Calculated properties

MACE-MPA-0 (machine-learned potential) run on AgAl2Ni [R3m, no. 160] finished: G_Hill = 34.29 GPa, Young's modulus (Voigt–Reuss–Hill average) = 92.61 GPa, C11 = 137.8 GPa, C12 = 84.39 GPa, C13 = 72.60 GPa, C33 = 201.3 GPa
PBE run on Ba7CaO24Zr8 [Pm-3m, no. 221] finished: volumetric mass density = 5.826 g/cm³, avg. NN distance r_NN = 2.283 Å, length of lattice vector a = 8.448 Å, mean bond length between the Ba site and its 12 nearest neighbours = 2.993 Å
r²SCAN+rVV10 run on MoSTe [R3m, no. 160] finished: V/N = 21.3 A^3/atom
HSE03 run on VO2 [I4/m], at 5 GPa finished: total magnetic moment per atom = 0.33 μB per atom